First-principles data

With hybrid DFT (HSE06), we obtain for Se-site substitutional NH in a single layer of InSe in vacuum a thermodynamically stable charge state with the Fermi level at mid-gap of 0.00 e and an only stable charge state q of 0.00 e.

Calculations on C-for-S substitution in a suspended 2H Janus WSSe monolayer with rev-vdW-DF2 yield a thermodynamically stable charge state with the Fermi level at mid-gap of 0.00 e.